{"compound": "β-silicon nitride", "space_group": "P6_3/m", "system": "(B_Si + H_i) complex, net spin 0 μB at charge 0 and 1 μB at charge -1, in a metastable form at charge 0", "method": "HISS", "remark": "a lower electronic state was found; one charge is never the lowest (negative U); one vibration describes it poorly; from an extrapolated curve; such values missed their lab check", "Huang–Rhys factor S for relaxation in charge state -1 from the geometry of charge state 0": 37}
{"compound": "IGZO (InGaZnO4)", "space_group": "P2/m", "system": "Se_O center, with its cations ordered, on the O site with 1 Ga + 3 In neighbours at a mean 2.15 Å, net spin 1 μB at charge +3 and 0 μB at charge +2, in a metastable form at charge +2", "method": "DD-r2SCAN", "remark": "it has rearranged away from the named sites; one charge is never the lowest (negative U); an unsure charge correction; one vibration describes it poorly; such values missed their lab check", "Huang–Rhys factor S for relaxation in charge state +3 from the geometry of charge state +2": 52, "ħω_eff, charge state q = +3, along the +3/+2 configuration coordinate [meV]": 15, "Huang–Rhys factor S for relaxation in charge state +2 from the geometry of charge state +3": 96, "ħω_eff, charge state q = +2, along the +3/+2 configuration coordinate [meV]": 18, "spectral width of the emission at T = 0 K (e⁻ capture, initial q = +3) [eV]": 0.44}
{"compound": "β-gallium(III) oxide", "system": "Te_O center, on the O site with 3 Ga neighbours at a mean 1.91 Å, net spin 0 μB at charge +4 and 1 μB at charge +3", "method": "HSE06", "remark": "the same atoms are lower as another defect; a lower electronic state was found; one charge is never the lowest (negative U); one vibration describes it poorly; from an extrapolated curve; such values missed their lab check", "Huang–Rhys factor S for relaxation in charge state +3 from the geometry of charge state +4": 53}
{"compound": "4H-SiC", "space_group": "P63mc", "system": "vacancy of Si next to a vacancy of Si, on the quasi-cubic site of Si and the quasi-cubic site of Si, net spin 3 μB at charge -1 and 4 μB at charge -2", "method": "HISS", "remark": "the same atoms are lower as another defect; the spin is unsure; the pair isn't bound at some charges; one vibration describes it poorly; such values missed their lab check", "Huang–Rhys factor S for relaxation in charge state -1 from the geometry of charge state -2": 2.7, "ħω_eff, charge state q = -1, along the -1/-2 configuration coordinate [meV]": 43, "ħω_eff, charge state q = -2, along the -1/-2 configuration coordinate [meV]": 45}
{"compound": "alpha-aluminum oxide", "space_group": "R-3c", "system": "Ru_i center, net spin 2 μB at charge 0 and 1 μB at charge -1", "method": "r2SCAN", "remark": "the spin is unsure; a lower electronic state was found; one charge is never the lowest (negative U); one vibration describes it poorly; from an extrapolated curve; such values missed their lab check", "Huang–Rhys factor S for relaxation in charge state -1 from the geometry of charge state 0": 110}
{"compound": "alpha-quartz SiO2", "space_group": "P3221", "system": "interstitial Cu, net spin 0 μB at charge +1 and 1 μB at charge 0", "method": "DD-r2SCAN", "remark": "one charge is never the lowest (negative U); one vibration describes it poorly; from an extrapolated curve; such values missed their lab check", "Huang–Rhys factor S for relaxation in charge state 0 from the geometry of charge state +1": 84}
{"compound": "monoclinic zirconium dioxide", "system": "Va_Zr center, net spin 0 μB at charge -2 and 1 μB at charge -3, in a metastable form at charge -3", "method": "r2SCAN", "remark": "one charge is never the lowest (negative U); one vibration describes it poorly; from an extrapolated curve; such values missed their lab check", "Huang–Rhys factor S for relaxation in charge state -2 from the geometry of charge state -3": 36, "Huang–Rhys factor S for relaxation in charge state -3 from the geometry of charge state -2": 110}
{"compound": "monoclinic hafnia", "system": "P_O center, on the O site with 3 Hf neighbours at a mean 2.08 Å, net spin 0 μB at charge +3 and 1 μB at charge +2, in a metastable form at charge +3", "method": "HSE06", "remark": "it has rearranged away from the named sites; one charge is never the lowest (negative U); one vibration describes it poorly; such values missed their lab check", "Huang–Rhys factor S for relaxation in charge state +3 from the geometry of charge state +2": 36, "ħω_eff, charge state q = +3, along the +3/+2 configuration coordinate [meV]": 57, "Huang–Rhys factor S for relaxation in charge state +2 from the geometry of charge state +3": 48, "ħω_eff, charge state q = +2, along the +3/+2 configuration coordinate [meV]": 26, "spectral width of the emission at T = 0 K (e⁻ capture, initial q = +3) [eV]": 0.41}
{"compound": "3C-gallium(III) phosphide", "system": "(O_P + Zn_Ga) complex, net spin 0 μB at charge 0 and 1 μB at charge -1", "method": "HISS", "remark": "one charge is never the lowest (negative U); one vibration describes it poorly; such values missed their lab check", "Huang–Rhys factor S for relaxation in charge state 0 from the geometry of charge state -1": 35, "ħω_eff, charge state q = 0, along the 0/-1 configuration coordinate [meV]": 23, "ħω_eff, charge state q = -1, along the 0/-1 configuration coordinate [meV]": 17, "emission linewidth at 0 K for hole capture by the -1 charge state [eV]": 0.14}
{"compound": "diamond cubic silicon", "system": "Ge_i center, net spin 1 μB at charge +1 and 0 μB at charge 0, in a metastable form at charge 0", "method": "r2SCAN", "remark": "one charge is never the lowest (negative U); one vibration describes it poorly; from an extrapolated curve; such values missed their lab check", "Huang–Rhys factor S for relaxation in charge state 0 from the geometry of charge state +1": 24}
{"compound": "wurtzite gallium(III) nitride", "space_group": "P6_3mc", "system": "(Sc_Ga + Va_N) complex, net spin 0 μB at charge +3 and 1 μB at charge +2, in a metastable form at charge +2", "method": "DD-r2SCAN", "remark": "the pair isn't bound at some charges; one vibration describes it poorly; such values missed their lab check", "Huang–Rhys factor S for relaxation in charge state +3 from the geometry of charge state +2": 33, "ħω_eff, charge state q = +3, along the +3/+2 configuration coordinate [meV]": 27, "Huang–Rhys factor S for relaxation in charge state +2 from the geometry of charge state +3": 44, "ħω_eff, charge state q = +2, along the +3/+2 configuration coordinate [meV]": 22, "spectral width of the emission at T = 0 K (e⁻ capture, initial q = +3) [eV]": 0.34}